DFT results

tetragonal hafnium chromium germanide (Hf2CrGe2) (space group P4/mbm) / r2SCAN / volume 17.4 Å³ per atom
orthorhombic La-Au-Ga compound La2Au3Ga (space group Pmm2) / r2SCAN / absorption of a small sphere in water (400 to 700 nm) 27 μm²/μm³ / absorption of a small sphere in water (700 to 1350 nm) 6.0 μm²/μm³